Computed values

Calculations on B at the Σ11 (113)[1-10] symmetric tilt grain boundary in fcc Ir (one solute atom per 0.86 nm²) with DFT-r2SCAN (remark: not checked against measurements) yield a FS segregation energy with the solute in its most stable site on either fracture surface, interstitial site in bulk Ir as zero (negative = bound) of -2.08 eV.